Simulation summary

Formula, Symmetry, Case, Method, Result
MnPd3H, Pm-3m, -, r²SCAN, mass density 10.01 g/cm^3; energy relative to competing phases -21 meV per atom; atomization energy per atom 3.91 eV per atom; DOS(E_F) 0.35 per eV per atom
monoclinic Co3Hf2F15, #10, -, r2SCAN+U, mass density 4.11 g/cm^3; energy relative to competing phases 82 meV per atom
T2-V5SiB2, -, -, PBE, mass density 5.63 g/cm^3; energy relative to competing phases -38 meV per atom; atomization energy per atom 6.20 eV per atom; DOS(E_F) 0.47 per eV per atom
tetragonal LuCr2Si2, #139, treated as non-magnetic, r²SCAN, mass density 7.42 g/cm^3; atomization energy per atom 4.44 eV per atom; DOS(E_F) 1.06 per eV per atom
tetragonal W3CrSi8, #123, -, r²SCAN, mass density 8.79 g/cm^3; energy relative to competing phases 21 meV per atom; atomization energy per atom 5.67 eV per atom; DOS(E_F) 0.07 per eV per atom
orthorhombic MgNiGe, #74, -, r²SCAN, mass density 5.92 g/cm^3; energy relative to competing phases 106 meV per atom; atomization energy per atom 3.67 eV per atom; DOS(E_F) 0.36 per eV per atom
orthorhombic Sr3CrO5, #47, -, r2SCAN+U, mass density 5.24 g/cm^3; energy relative to competing phases 9 meV per atom; DOS(E_F) 0.14 per eV per atom
monoclinic TbMnMoO6, #12, -, r2SCAN+U, mass density 6.42 g/cm^3; energy relative to competing phases 169 meV per atom; DOS(E_F) 0.11 per eV per atom
AuCu3-type ScIn3, Pm-3m, -, PBE, mass density 6.92 g/cm^3; energy relative to competing phases -27 meV per atom; atomization energy per atom 3.07 eV per atom; DOS(E_F) 0.57 per eV per atom
hexagonal NbCrB4, #191, -, r²SCAN, mass density 6.04 g/cm^3; energy relative to competing phases -22 meV per atom; atomization energy per atom 6.36 eV per atom; DOS(E_F) 0.25 per eV per atom
rhombohedral Ba2CuNbO6, #166, -, r²SCAN, mass density 6.35 g/cm^3; energy relative to competing phases 55 meV per atom; atomization energy per atom 5.67 eV per atom
hexagonal P3NF6, #176, -, r2SCAN+D4, mass density 2.30 g/cm^3; energy relative to competing phases 130 meV per atom